Calculated properties

aluminum nitride, complex of O on the N site and Ca on the Al site, charge +1, spin 1/2, about C1 symmetry, nucleus: Al with 4 N at 1.85 to 1.90 Å, 1.9 Å from the atom with the most spin
functional: DFT-HSE06
remark: the isotropic part lacks core polarization
principal ²⁷Al hyperfine coupling of smallest magnitude: -26.2 MHz
aluminum-27 A-tensor principal value ranked second by magnitude: -28.4 MHz
largest-magnitude principal value of the ²⁷Al hyperfine tensor: -29.2 MHz

bare (0001) surface of α-Al2O3, Si atom (bonded to 2 H, and to O and Al of the surface) of intact adsorbed SiH2, coverage 0.73 × 10¹⁴ cm⁻²
functional: r2SCAN on r2SCAN+rVV10 geometries
remark: at best metastable, as a reacted form is lower
Bader effective charge of silicon in the ground state: 1.45 e
atoms-in-molecules (AIM) charge on Si with the core vacancy present and its charge counted: 1.12 e
gain in QTAIM electron population of the adsorbate due to the core hole (exaggerates the charge transfer): 0.44